DFT results

crystal  symmetry  theory  magnetisation [T]  spin polarisation at Fermi level [%]
Sc3Fe7Cu2  R-3m  r²SCAN  0.99  -49
Bi2MgCoO6  P21/c  r2SCAN+U  0.086  -37